Computed values

Calculations on an O atom (neighbours Ga at 1.88 Å (which has 4 O), Ga at 1.92 Å (3 O), Zn at 1.98 Å (4 O), Zn at 2.19 Å (4 O); 2.12 Å from the defect) at an O vacancy (charge 0; the missing O was bonded to 1 In, 1 Ga and 1 Zn; nearest metals Ga at 1.5 Å, Zn at 1.8 Å, In at 1.8 Å, In at 3.4 Å and Zn at 3.4 Å) in amorphous InGaZnO4 (cooled at 3 K/ps) with LAK with a full core hole on r2SCAN geometries (remark: such values missed their lab check; a learned potential made the glass) yield an O K-edge XAS onset shift vs. the same atom in the defect-free structure of -0.63 eV and a shift of the intensity-weighted mean energy of the O K-edge absorption vs. the same atom with the defect absent of -0.40 eV.